DFT results

We ran BEEF-vdW on a substitutional Ge impurity at the Sb site in PdNiSb (F-43m) (1/8 substitution) and found that its ΔE_sub is 0.46 eV.

We ran GGA-PBEsol on a substitutional vanadium impurity at the Ti site in Sr3Ti2RuO9 (Cmmm) (1/4 substitution) (remark: doubtful) and found that its ΔE_sub is 1.76 eV.

We ran HSE on a substitutional Pt impurity at the Ni site in Ni2Zn3Ge (Fd-3m) (1/8 substitution) and found that its ΔE_sub is -0.49 eV.

When In substituting for Sb in Ca5Sb3 (P63/mcm) (1 in 12) is calculated with r2SCAN+SOC (remark: doubtful: it includes the strain energy of another functional's geometry), the ΔE_sub is 1.85 eV.

When Au substituting for Pb (site 2 of 2) in Pb2ZrTiO6 (R3m) (1 in 8) is calculated with MACE-MPA-0 (machine-learned potential), the ΔE_sub is 3.59 eV.

We ran HSE on a substitutional Si impurity at the Al site in ZnCrAlS4 (Imma) (1/4 substitution) and found that its ΔE_sub is 2.73 eV.

We ran GGA-PBEsol on a substitutional Co impurity at the Ni site in LaZr2NiN4 (Cmcm) (1/4 substitution) and found that its ΔE_sub is -0.03 eV.

When a substitutional Sc impurity at the Ta site (next to 6 Nb and 2 Ta) in Ta3Nb13 (Amm2) (1/6 substitution) is calculated with r²SCAN, the ΔE_sub is 0.67 eV.

We ran r²SCAN on Si substituting for P in Th3P4 (I-43d) (1 in 16) and found that its ΔE_sub is 2.43 eV.

When P substituting for Te in PbTe2 (I4/mcm) (1 in 16) is calculated with GGA-PBEsol, the ΔE_sub is 0.75 eV.

We ran MACE-MPA-0+D3(BJ) (machine-learned potential) on a substitutional Pb impurity at the Ga site in Sr3Ga3Ge2TaO14 (P321) (1/6 substitution) and found that its ΔE_sub is 3.29 eV.

We ran SCAN+rVV10 on a substitutional Ti impurity at the Sc site (site 1 of 3) in Sc3GaAl4N8 (Cm) (1/6 substitution) (remark: doubtful: it includes the strain energy of another functional's geometry) and found that its ΔE_sub is 1.29 eV.

We ran GGA-PBEsol on a substitutional Pb impurity at the In site in Ni3AuInBi (P3m1) (1/6 substitution) and found that its ΔE_sub is 0.93 eV.

When a substitutional Ni impurity at the Pd site (site 2 of 3) in RhPd3Te6 (R3) (1/12 substitution) is calculated with GGA-PBEsol, the ΔE_sub is 0.36 eV.

We ran HSE on a substitutional Pt impurity at the Au site (next to 11 Au and 1 Ti) in TiAu8 (I4/mmm) (1/24 substitution) and found that its ΔE_sub is -0.42 eV.

When a substitutional P impurity at the N site (next to 1 Ge and 3 Si) in SnGe2Si3N8 (R-3m) (1/16 substitution) is calculated with GGA-PBEsol, the ΔE_sub is 2.94 eV.

When a substitutional Ir impurity at the Ti site in MoSi2-type Ti2Pd (I4/mmm) (1/18 substitution) is calculated with MACE-MPA-0 (machine-learned potential), the ΔE_sub is -0.46 eV.

We ran HSE on Hg substituting for Ga in Y5Ir2Ga (Fmmm) (1 in 4) and found that its ΔE_sub is -0.15 eV.

When a substitutional Hf impurity at the Mo site in TiTaMoRu (F-43m) (1/8 substitution) is calculated with PET-OMAD-S (machine-learned potential), the ΔE_sub is 0.99 eV.

We ran AM05 on a substitutional Pb impurity at the Bi site in AgBiF4 (I4_1md) (1/4 substitution) (remark: doubtful: it includes the strain energy of another functional's geometry) and found that its ΔE_sub is 0.93 eV.

We ran SCAN on Au substituting for Pt in K3PtH5 (P4/mbm) (1 in 4) (remark: doubtful: it includes the strain energy of another functional's geometry) and found that its ΔE_sub is 2.37 eV.

When P substituting for S (site 6 of 7) in GeSb4S7 (P21/m) (1 in 28) is calculated with r2SCAN+rVV10, the ΔE_sub is 1.79 eV.

When a substitutional Hg impurity at the Ga site (site 2 of 2) in Ga3BP4 (P-4m2) (1/12 substitution) is calculated with r²SCAN, the ΔE_sub is 2.08 eV.

When a substitutional Zn impurity at the Au site in Pd3AuBi6Sb2 (R-3) (1/4 substitution) is calculated with MACE-MPA-0 (machine-learned potential), the ΔE_sub is 0.49 eV.

We ran r²SCAN on a substitutional Cu impurity at the Cr site in WCr4Ga (F-43m) (1/16 substitution) and found that its ΔE_sub is 0.99 eV.

We ran r2SCAN+rVV10 on a substitutional Ta impurity at the Bi site in trirutile MgBi2O6 (1/8 substitution) and found that its ΔE_sub is -7.46 eV.

When a substitutional Br impurity at the S site (3-fold site) in Chevrel-phase Mo3S4 (1/16 substitution) is calculated with r²SCAN, the ΔE_sub is -0.20 eV.

We ran BEEF-vdW on a substitutional Ag impurity at the Cu site in cubic copper nitride (1/24 substitution) (remark: doubtful: it includes the strain energy of another functional's geometry) and found that its ΔE_sub is 0.72 eV.

When Se substituting for Te (next to 1 Ac, 3 Na and 2 Sb) in Na2AcSbTe4 (P2/m) (1 in 16) is calculated with r2SCAN+D3(BJ)+SOC (remark: doubtful: it includes the strain energy of another functional's geometry), the ΔE_sub is -0.35 eV.

When a substitutional P impurity at the S site (site 2 of 2) in a sheet of Sn3S5Se (1/20 substitution) is calculated with GGA-PBEsol, the ΔE_sub is 2.38 eV.

When a substitutional Sn impurity at the Mg site in Mg3RhPd2Ga3 (P-62m) (1/9 substitution) is calculated with LDA (remark: doubtful: it includes the strain energy of another functional's geometry), the ΔE_sub is 0.45 eV.

We ran GGA-PBEsol on Ni substituting for Pt (site 1 of 3) in Pt3Si (C2/m) (1 in 24) and found that its ΔE_sub is 0.12 eV.